Calculated properties

Au6AgIn2 (P42/mnm); DFT-r2SCAN; formation energy per atom: -0.13 eV atom⁻¹